DFT results

Formula & System & Method & Remark & q_TS(F) of the reacting atom (Bader) [e] \\
\hline
Ru(0001) with 4.0 F per nm² on its terrace & etch step *RuO + *F → RuOF(g) (the Ru is an adatom, and takes F from the terrace), 1.01 nm² cell & r2SCAN+rVV10 & a structure isn't fully relaxed & -0.67 \\
Ta(110) with 3.3 F/nm² on the terrace & etch step *TaOF2 + *F → TaOF3(g) (the Ta is an adatom, and takes F from the terrace), periodic surface cell, 1.23 nm² in area & r2SCAN+rVV10 & - & -0.79 \\